formula	system	theory	remark	ΔG(lower → upper point) at T = 25 °C using the barrier-determining pair from ωB97M-V [kJ mol⁻¹]
reaction in water in which H₂O₂, acting with HF, oxidizes the Si–Ge bond of Si(GeH₃)₃-GeH₃ (a molecular model of SiGe)	3 further explicit waters, etchant at 1 mol/L, its parts already together, one-step oxidation	B3LYP-D4/C-PCM	this method missed its lab check; ωB97M-V's barriers for Ge and SiGe are far above those from measured etch rates	132.6
F⁻-mediated splitting of SiF₃-OSiH₃ (SiO₂ model cluster) at its Si–O bond under aqueous conditions	4 further explicit waters, etchant at 1 mol/L, associative path	B3LYP-D4/C-PCM	this method missed its lab check	26.1
cleavage of the Al–As bond by aqueous OH⁻ in the AlCl₂(H₂O)-AsH₂ cluster model of AlAs	3 further explicit waters, etchant at 1 mol/L, hydrolysis	B3LYP-D4/C-PCM	this method missed its lab check; the metal has fewer neighbors than in many solids, so may react far more easily than its film; the metal may hold too few waters; ωB97M-V's barriers on metals are below measured ones	52.7
reaction of F⁻ with the SiGe oxide cluster model Ge(OH)F₂-OSiH₃ that breaks the Ge–O bond in aqueous solution	3 further explicit waters, etchant at 1 mol/L, associative path	B3LYP-D4/C-PCM	this method missed its lab check	42.6
Si-H bond oxidation by H₂O₂ together with HCl in water, with the Si(SiH₃)₂F-H cluster representing silicon	3 further explicit waters, etchant at 1 mol/L, its parts already together, multistep oxidation	B3LYP-D4/C-PCM	this method missed its lab check	98.2
oxidation by aqueous peracetic acid (PAA) of the Si-H bond in silicon modeled as a Si(SiH₃)₃-H cluster	3 further explicit waters, etchant at 1 mol/L, one-step oxidation	B3LYP-D4/C-PCM	this method missed its lab check	129.0
the aqueous cleavage of the Zn-O bond of Zn(OH)(H2O)2-OGa(OH)2(H2O) (a cluster model of an oxide of In, Ga, Zn or Sn, such as IGZO or ITO) by HF with H3O⁺	3 further explicit waters, etchant at 1 mol/L, its parts already together, a path on which the metal first binds the new group	B3LYP-D4/C-PCM	this method missed its lab check; the metal has fewer neighbors than in many solids, so may react far more easily than its film; the metal may hold too few waters; ωB97M-V's barriers on metals are below measured ones; forms with a further bridge, which can be much lower, were left out	31.2
H₂F₃⁻-induced silicon–oxygen bond cleavage in Si(OH)₃–OB(OH)₃⁻ (a molecular model of borosilicate glass) in aqueous medium	3 further explicit waters, etchant at 1 mol/L, associative path	B3LYP-D4/C-PCM	this method missed its lab check; continuum solvation is poor at so high a charge	63.5
NH₃-promoted aqueous hydrolysis of the Si–H bond in a Si(SiH₃)₂(OH)-H cluster representing silicon	3 further explicit waters, etchant at 1 mol/L, associative path	B3LYP-D4/C-PCM	this method missed its lab check; rough, as its top isn't a saddle	83.9
NH₃-promoted Si–N hydrolysis of the silicon nitride model cluster Si(NH₂)₂F-N(SiH₃)₂ in water	3 further explicit waters, etchant at 1 mol/L, associative path	B3LYP-D4/C-PCM	this method missed its lab check; probably overstates the barrier, as another protonated group would leave first; ωB97M-V's Si-N barriers are far below those from measured etch rates	68.8
HF attack on the germanium model cluster Ge(OH)F₂-GeH₃ with Ge–Ge bond rupture in aqueous solution	3 further explicit waters, etchant at 1 mol/L, associative path	B3LYP-D4/C-PCM	this method missed its lab check; ωB97M-V's barriers for Ge and SiGe are far above those from measured etch rates	208.8
Si(OH)₃-OB(OH)₂ + H₃PO₄ + H₃O⁺ reaction in water (Si-O cleavage, borosilicate glass cluster model)	3 further explicit waters, etchant at 1 mol/L, its parts already together, associative path	B3LYP-D4/C-PCM	this method missed its lab check	57.0
cleavage of the Si–O bond by aqueous H₂F₃⁻ in the Si(OSiH₃)(OH)₂-OH cluster model of SiO₂	3 further explicit waters, etchant at 1 mol/L, associative path	B3LYP-D4/C-PCM	this method missed its lab check	56.8
the aqueous cleavage of the B-O bond of [BF3-OSiH3]⁻ (a cluster model of borosilicate glass) by water (helped by H3PO4)	3 further explicit waters, etchant at 1 mol/L, direct path with no adduct	B3LYP-D4/C-PCM	this method missed its lab check	125.7
aqueous cleavage of the Si-O bond of Si(OH)3-OSO2OH (a cluster model of SiO2 in sulfuric acid) by OH⁻ with N(CH3)4⁺	3 further explicit waters, etchant at 1 mol/L, its parts already together, associative path	B3LYP-D4/C-PCM	this method missed its lab check; rough, as its top isn't a saddle	56.3
cleavage of the Al–As bond by HF in water for the AlCl₂(H₂O)-AsH₂ cluster model of AlAs	3 further explicit waters, etchant at 1 mol/L, direct path with no adduct	B3LYP-D4/C-PCM	this method missed its lab check; the metal has fewer neighbors than in many solids, so may react far more easily than its film; the metal may hold too few waters; ωB97M-V's barriers on metals are below measured ones	51.5
the aqueous cleavage of the Sn-O bond of Sn(OH)-OSnOH (a cluster model of SnO) by HCl	3 further explicit waters, etchant at 1 mol/L, its parts already together, a path on which the metal first binds the new group	B3LYP-D4/C-PCM	this method missed its lab check; rough, as its top isn't a saddle; the metal has fewer neighbors than in many solids, so may react far more easily than its film; the metal may hold too few waters; ωB97M-V's barriers on metals are below measured ones; forms with a further bridge, which can be much lower, were left out	20.8
the aqueous cleavage of the Si-O bond of Si(OH)2F-OSiH3 (a cluster model of SiO2) by HF2⁻	2 further explicit waters, etchant at 1 mol/L, associative path	B3LYP-D4/C-PCM	this method missed its lab check; rough, as its top isn't a saddle	41.2
aqueous-phase reaction of HF₂⁻ with Si(SiH₃)F₂-SiH₃ (Si cluster model) that breaks the Si-Si bond	6 further explicit waters, etchant at 1 mol/L, associative path	B3LYP-D4/C-PCM	this method missed its lab check; rough, as its top isn't a saddle; B3LYP-D4 and ωB97M-V disagree, so the saddle may be misplaced	75.2
the aqueous cleavage of the Al-O bond of AlCl2(H2O)-OAl(OH)2(H2O) (a cluster model of Al2O3) by H3PO4	3 further explicit waters, etchant at 1 mol/L, a path on which the metal first binds the new group	B3LYP-D4/C-PCM	this method missed its lab check; the metal has fewer neighbors than in many solids, so may react far more easily than its film; the metal may hold too few waters; ωB97M-V's barriers on metals are below measured ones; forms with a further bridge, which can be much lower, were left out	34.4